{"compound": "tetragonal TiNiPt2", "space_group": "I4/mmm", "method": "r²SCAN", "imaginary part of the interband dielectric function at 3 eV": 27, "imaginary part of the interband dielectric function at 5 eV": 7.8}
{"compound": "tetragonal La2RhCu3Sn4", "space_group": "P-4m2", "method": "r²SCAN", "imaginary part of the interband dielectric function at 3 eV": 11, "imaginary part of the interband dielectric function at 5 eV": 8.1}